Ir2Pt in I4/mmm, (100) facet, d_slab = 9.6 Å; MS-B86bl; calculated band gap 0.00 eV
Ti3MoIr in Cmcm, (001) facet, d_slab = 6.6 Å; HSE06; calculated band gap 0.00 eV
MoCoNi2Si5 in Imm2, (100) facet, d_slab = 5.7 Å; PBEsol; calculated band gap 0.00 eV
HfSn2S4Se2 in C2/m; r²SCAN+D3(BJ); calculated band gap 0.78 eV
CdZnO2 in Pna21; optPBE-vdW; calculated band gap 0.19 eV
MnPd3Al4 in P4/mmm; HSE06; calculated band gap 0.00 eV
Ga2STe2 in Imm2; r2SCAN; calculated band gap 1.85 eV
Zn2WO4 in C2/c, (001) facet, d_slab = 10.8 Å; HISS (remark: doubtful: the cells may differ in a second way, such as a distortion that only some of them made, so their differences needn't come from the stated change); calculated band gap 2.66 eV
GaAl3BAs5 in Imm2, (100) facet, d_slab = 7.7 Å; HSE06; calculated band gap 1.19 eV
CdHg2S3 in Cc, (010) surface, 6.2 Å film; HSE06; calculated band gap 1.94 eV
Nb6Mo5Cu in Immm, (001) surface, 13.5 Å film; BEEF-vdW; calculated band gap 0.00 eV
LaPb in I4_1/amd, (001) facet, d_slab = 5.5 Å; HSE12; calculated band gap 0.00 eV
TaNi6Cu5 in P2/m, (001) facet, d_slab = 6.1 Å; HSEsol; calculated band gap 0.00 eV
Ti3W in Cmcm, (001) facet, d_slab = 8.8 Å; HSE06; calculated band gap 0.00 eV
LaZnPO in P4/nmm; N12-SX; calculated band gap 1.46 eV [experiment: band gap 1.5 eV (approximate)]
MgGa2SeSTe2 in P1; PBEsol; calculated band gap 1.61 eV